Simulation summary

isolated neutral N–Ar atom pair, energy: CM frame, scattering: classical, potential: repulsive part, state: lowest found
functional: scalar-relativistic MP2
remark: not checked against measurements
MTCS at 100 eV: 2.06 Å²
MTCS at 300 eV: 1.18 Å²
MTCS at 1000 eV: 0.484 Å²
MTCS at 3000 eV: 0.189 Å²

amorphous In-Ga mixed oxide with a molar In-to-Ga ratio of 1:1, O atom (of a hydroxyl; neighbours Ga at 2.04 Å (which has 5 O), In at 2.09 Å (6 O); H at 0.982 Å; 0.98 Å from the defect) at interstitial H (charge +1; as a hydroxyl; nearest metals In at 2.7 Å, Ga at 2.7 Å, In at 2.7 Å, Ga at 2.8 Å and In at 2.9 Å), broadened by 1 eV, energy scale aligned to the experimental peak of ZnO
functional: r2SCAN with a full core hole
remark: such values missed their lab check; a learned potential made the glass; includes a lasting rearrangement of the glass
oxygen K-edge XAS onset (0.25 Mb cross-section threshold): 533.00 eV
center of gravity of the O K-edge absorption from 528 to 548 eV: 539.70 eV
energy position of peak 1 of 3 in the O K-edge X-ray absorption near-edge structure: 533.9 eV
O K-edge absorption peak energy (2nd of 3 peaks): 536.9 eV
photon energy at the 3rd of 3 O K-edge absorption maxima: 538.9 eV

gas-phase fragmentation of the SiHFI⁻ anion to F⁻ and neutral SiHI
functional: ωB97M-V//ωB97X-D3(BJ)
remark: not checked against measurements
E_diss at 0 K: 4.07 eV

amorphous In-Ga-Zn oxide (In:Ga:Zn = 2:1:2), In atom (neighbours O at 2.00, 2.06, 2.08 and 2.12 Å; nearest metal Ga at 3.15 Å; 2.1 Å from the defect) at an O vacancy (charge +2; the missing O was bonded to 3 In and 1 Zn; nearest metals In at 2.1 Å, Zn at 2.1 Å, In at 2.3 Å, In at 2.7 Å and In at 3.3 Å)
functional: r2SCAN ΔSCF
remark: not checked against measurements; a learned potential made the glass; without the cell's charged background, about 0.2 eV higher per unit of positive charge
In 3d core-level binding energy shift relative to the In average in the defect-free film: 0.56 eV

amorphous Ga-Zn mixed oxide with a molar Ga-to-Zn ratio of 1:2, Ga atom (bonded to 4 O at 1.82 to 1.86 Å), defect-free, melt-quenched sample 2
functional: LAK on r2SCAN geometries
remark: such values missed their lab check; a learned potential made the glass
C_Q(⁷¹Ga): 7.6 MHz

amorphous oxide with a metal composition of In:Ga:Zn = 1:1:2, In atom (bonded to 6 O; 3.88 Å from the defect) at interstitial H (charge -1; as a hydroxyl; nearest metals Zn at 2.3 Å, Zn at 2.5 Å, Zn at 2.6 Å, In at 2.9 Å and Zn at 2.9 Å)
functional: HSE06 on r2SCAN geometries
remark: such values missed their lab check, which had only other elements; a learned potential made the glass; it may ionize in a larger cell; metals trap two of the electrons, and in HSE06 such forms are almost never as stable as charge +1; includes a lasting rearrangement of the glass
nuclear quadrupole interaction constant C_Q(¹¹⁵In): -189 MHz

bare Cu(111), reaction nPrCOOH → C4H7O2* + H* (by O-H scission; nPrCOOH = butanoic acid), 0.88 nm² cell, gas at 10 Pa
functional: transition-state theory on rev-vdW-DF2//r2SCAN+rVV10
remark: this method missed its lab check on sticking probabilities; assumes that the H is carried off
log₁₀ of the net reaction rate per surface site (s⁻¹) at 150 °C, side reactions ignored: 0.0
log₁₀ of the net reaction rate per surface site (s⁻¹) at 250 °C, side reactions ignored: 0.0
log₁₀ of the net reaction rate per surface site (s⁻¹) at 350 °C, side reactions ignored: 0.1
log₁₀ of the net reaction rate per surface site (s⁻¹) at 450 °C, side reactions ignored: 0.1

gas-phase dissociative electron attachment e⁻ + W(O)Me2 → W(O)Me⁻ + CH3
functional: PBE0-D3(BJ)//ωB97X-D3(BJ)
remark: not checked against measurements; a ground state's spin is unsure
0 K thermochemical threshold energy: 2.07 eV

TiO2 (anatase), (101)-oriented film under -2% biaxial strain, space group C2/m, axes of the ideal anatase cell
functional: r2SCAN+rVV10
remark: not checked against measurements
unit-cell edge length a: 3.818 Å
cell parameter along the b axis: 3.699 Å
c-axis lattice constant: 9.436 Å
volume per formula unit: 33.30 Å3
largest cell-angle deviation Δθ_max from 90°: 2.2 °

isolated neutral P–Cr atom pair, energy: CM frame, scattering: classical, potential: repulsive part, state: lowest found
functional: scalar-relativistic CCSD(T)
remark: not checked against measurements; less sure, as one determinant describes the pair poorly
MTCS at 100 eV: 3.05 Å²
MTCS at 300 eV: 1.83 Å²
MTCS at 1000 eV: 0.866 Å²
MTCS at 3000 eV: 0.388 Å²

β-Si3N4(0001) with 6.0 NH2 and 6.0 NH per nm², etch step (*N)2(*NH)Zr(NH2) + HCl(g) → (*N)2(*NH)ZrCl + NH3(g) (HCl replacing NH2; Zr in place of the reacting Si atom; the site also has a dative bond to *NH), 1.50 nm² cell
functional: r2SCAN+rVV10
remark: the saddle covers only a later part of the step; the saddle may be that of another motion
change Δp in the outward component of the cell's electric dipole moment from the starting surface to the activated complex: -0.33 e Å

Pt-Al compound Pt2Al3 (space group P-3m1), interstitial Pt
functional: r2SCAN + transition-state theory with r2SCAN vibrations
remark: this method missed its lab check on diffusion in compounds
log10 D_defect (cm²/s) at 300 °C, in-plane (⊥ c): -21.6

the gas-phase oxidative addition RhCl(PF3)2 + H2 → RhH2Cl(PF3)2
functional: ωB97M-V//ωB97X-D3(BJ)
remark: this method missed its lab check on transition metals' reaction enthalpies
298 K reaction enthalpy: -41.5 kJ mol⁻¹
molar Gibbs energy change on reaction at 100 °C and a pressure of 1 bar: 1.7 kJ mol⁻¹
molar Gibbs energy change on reaction at 200 °C and a pressure of 1 bar: 13.8 kJ mol⁻¹
molar Gibbs energy change on reaction at 300 °C and a pressure of 1 bar: 26.0 kJ mol⁻¹
molar Gibbs energy change on reaction at 400 °C and a pressure of 1 bar: 38.2 kJ mol⁻¹

InGaZnO4 in the amorphous phase, O atom (neighbours Zn at 1.99 Å (which has 4 O), In at 2.01 Å (5 O), In at 2.18 Å (6 O); 3.32 Å from the defect) at an O vacancy (charge 0; the missing O was bonded to 1 In and 3 Zn; nearest metals Zn at 1.6 Å, In at 1.7 Å, Zn at 1.8 Å, Zn at 2.8 Å and Zn at 3.3 Å)
functional: HSE06 on r2SCAN geometries
remark: such values missed their lab check; a learned potential made the glass; includes a lasting rearrangement of the glass
NQCC C_Q for ¹⁷O: 3.80 MHz
electric-field-gradient (EFG) asymmetry η: 0.73

amorphous In-Ga-Zn oxide (In:Ga:Zn = 1:1:4), In atom (with a share of the trapped electrons; neighbours O at 2.05, 2.06 and 2.08 Å; nearest metal In at 2.66 Å; 2.49 Å from the defect) at interstitial H (charge -1; as a hydroxyl; nearest metals Zn at 2.2 Å, Zn at 2.3 Å, In at 2.5 Å, Zn at 2.7 Å and Zn at 2.9 Å)
functional: HSE06 on r2SCAN geometries
remark: such values missed their lab check, which had only other elements; a learned potential made the glass; metals trap two of the electrons, and in HSE06 such forms are almost never as stable as charge +1; includes a lasting rearrangement of the glass
nuclear quadrupole interaction constant C_Q(¹¹⁵In): -210 MHz
electric-field-gradient (EFG) asymmetry η: 0.32

bcc W Σ3[1-10](11-1)/(-1-15) ATGB
functional: DFT-PBEsol
remark: the same calculation in r2SCAN missed its lab check
grain boundary formation energy: 1.319 J/m2